DFT results

Q: What does transition-state theory on RPBE//r2SCAN+rVV10 give for the reaction O-Ta(NtBu)(NEt2)2* + H2O → O-Ta(NtBu)(NEt2)(OH)* + HNEt2 (co-reactant's ligand exchange; following O-H* + Ta(NtBu)(NEt2)3 → O-Ta(NtBu)(NEt2)2* + HNEt2; the grafted Ta is bonded to one O and two OH of the surface) on hydroxylated α-Al₂O₃(0001), with 15.3 bridging OH per nm² (computational cell spanning 1.37 nm^2) (remark: r2SCAN+rVV10 missed its lab check on barriers; a higher saddle may lie on the way; a lower path may exist)?
A: The decadic logarithm of the rate of passage over the barrier (s⁻¹ per empty site) starting from gas at 1 Torr and 100 °C is -10.8, the decadic logarithm of the rate of passage over the barrier (s⁻¹ per empty site) starting from gas at 1 Torr and 200 °C is -8.1, the decadic logarithm of the rate of passage over the barrier (s⁻¹ per empty site) starting from gas at 1 Torr and 300 °C is -6.3, the decadic logarithm of the rate of passage over the barrier (s⁻¹ per empty site) starting from gas at 1 Torr and 400 °C is -5.1 and the lg(k/s⁻¹) for passage over the barrier from the adsorbed state at 100 °C is -2.0.

Q: What does HSE06 give for a native N interstitial (Nᵢ) in wurtzite AlN in P6₃mc, no. 186 (spin state with total moment 1 μB for defect charge +2 and 2 μB for defect charge +1) (remark: such energies were too low in their lab check)?
A: The vertical emission energy for radiative electron capture at charge state +2 is 3.49 eV and the E_abs for hole photoemission to the valence band from q = +2 (vertical) is 2.10 eV.

Task: estimate the r²SCAN result for an O atom (bonded to 4 In; 3.07 Å from the defect) at an O vacancy (charge +2; the missing O was bonded to 3 In and 1 Zn; nearest metals Zn at 2.2 Å, In at 2.4 Å, In at 2.5 Å, In at 2.6 Å and In at 3.0 Å) in amorphous mixed oxide of indium, gallium and zinc in the atomic proportions 5:1:3 (remark: not checked against measurements; a learned potential made the glass; without the cell's charged background, about 0.2 eV higher per unit of positive charge; with the core hole its sign may differ).
Answer: O 1s XPS binding energy shift (initial-state approximation) referenced to the mean of all O sites in the defect-free film 0.49 eV and initial-state contribution to the O 1s binding energy shift, referenced to the same atom with no defect present 0.22 eV

Task: estimate the r2SCAN-D4//ωB97X-D3(BJ) result for the reactant-side complex in the gas-phase protolytic ligand exchange GaF₃ + HN(CH₃)₂ → Ga(N(CH₃)₂)F₂ + HF (singlet state) (remark: not checked against measurements).
Answer: H − H(separated reactants) at 298 K -184.1 kJ mol⁻¹

Q: What does r2SCAN+rVV10 give for the etch step (*N)2Si(OH)2 + H2O(g) + H2O(g) → (*N)Si(OH)3 + *NH + H2O(g) (H2O breaking the Si-N back bond, with a second H2O as the proton's relay; once the site has reacted with 1 H2O; the site also has a dative bond to *NH2) on OH/NH-terminated β-Si₃N₄(0001) (6.0 OH/nm², 6.0 NH/nm²) (lateral cell size: 1.50 nm²) (remark: not checked against measurements; includes the relief of any strain from the step before; the surface is metastable, as it has a lower form)?
A: The E(separated products) − E(separated reactants) is 0.05 eV and the reaction energy before product desorption (relative to isolated reactants) is -0.44 eV.

Q: What does r²SCAN give for P trapped at a vacancy of Ti in TiAl3 in I4/mmm (P next to 3 Ti and 9 Al, one Al atom moved from its own site to a site of Ti)?
A: The minimum P-Ti distance is 2.44 angstrom, the minimum P-Al distance is 2.64 angstrom and the distance from P to the nearest ideal Al lattice site (vacant) is 0.18 angstrom.

Task: estimate the LC-ωPBE-D3(BJ)/SMD//B3LYP-D4 result for OH⁻-induced splitting of SiF₃-OSi(OH)₃ (SiO₂ model cluster) at its Si–O bond under aqueous conditions (explicit solvation by 6 further H2O, 1 mol dm⁻³ etchant, by an associative mechanism) (remark: this method missed its lab check).
Answer: ΔG‡ at 25 °C (maximum rise in G from the reactants or any prior minimum) 52.1 kJ mol⁻¹ and log10 of the Eyring rate constant per bond (s⁻¹) at 25 °C and 1 M etchant 3.7

Q: What does r2SCAN ΔSCF give for a Cu–Y defect pair (Cuᵢ–Y_Hf) in monoclinic HfO₂ in P2₁/c, no. 14 (charge +2, atom: Y with 7 O at 2.16 to 2.34 Å, part of the defect) (remark: such values missed their lab check, which had only other elements)?
A: The ΔE_B(Y 3d) relative to Y_Hf (q = -1) is 0.87 eV, the Y 3d initial-state CLS vs. Y_Hf (q = -1) is 0.87 eV and the Y 3d XPS shift due to final-state effects (referenced to yttrium substituting for hafnium in the -1 charge state) is 0.00 eV.